Computed values

| formula | system | theory | remark | harmonic vibrational wavenumber ν̃ [cm^-1] |
|---|---|---|---|---|
| alpha-cristobalite SiO2 (101) surface carrying 4.9 × 10¹⁴ single silanols/cm² | band of the O-H stretch of OH bonded to Hf (the highest in wavenumber of 3 such; one mode per cell) at the reacting site before the step Hf-O-H* + Hf(NMe2)4 → Hf-O-Hf(NMe2)3* + HNMe2 (earlier: HfCl4 binds at O-H and loses Cl as HCl, then H2O replaces the grafted group's Cl with OH, releasing HCl (three times)), 1.6 nm² cell | rev-vdW-DF2 | such values missed their lab check in r2SCAN+rVV10 | 3804 |
| Si(100)-(2×1), with one OH and one H on each dimer, and every OH on the same side of the row | gain peak (mostly the Si-H stretch of SiH bonded to three Si) in the infrared difference spectrum (after less before, reacting groups only, field normal to the surface, 20 cm-1 line width) of the step O-H* + O-HfCl3* → (O)2HfCl2* + HCl (earlier: HfCl4 binds at O-H and loses Cl as HCl), 1.2 nm² cell | r2SCAN+rVV10 | the product may have lower forms | 2154 |
| bare (0001)-oriented Ru | band of the Ni-C stretch of C bonded to Ni and O (one mode per cell) at the reacting site after the step Ni(CO)4 → Ni(CO)3* + CO*, 1.0 nm² cell | rev-vdW-DF2 | such values missed their lab check in r2SCAN+rVV10; the product may have lower forms | 484 |